Simulation summary

TaRuRh2 (P4/mmm) by r²SCAN → lattice parameter along the a axis 3.848 Å, c 3.900 Å
MgLa3Al2 (P-3m1), Zr substituting for La (next to 4 Al and 4 Mg), 1 in 18 by r²SCAN → lattice parameter along the a axis 5.423 Å, c 13.27 Å, ⟨d_NN⟩ (dopant site, 8-fold coordination) 3.025 Å, per-atom volume change ΔV/V_0 -2.279 %
Hg3Se2Te (Cc), antimony dopant on a tellurium site (SbTe), 1-in-6 replacement by r²SCAN → lattice parameter along the a axis 7.689 Å, lattice constant b 13.41 Å, c 7.729 Å, ⟨d_NN⟩ (dopant site, 4-fold coordination) 2.717 Å, per-atom volume change ΔV/V_0 -0.286 %
Cu2ZnSiSSe3 (Cm), Ga substituting for Zn, 1 in 4 by r²SCAN → lattice parameter along the a axis 7.775 Å, lattice constant b 7.805 Å, c 6.636 Å, ⟨d_NN⟩ (dopant site, 4-fold coordination) 2.543 Å, per-atom volume change ΔV/V_0 1.273 %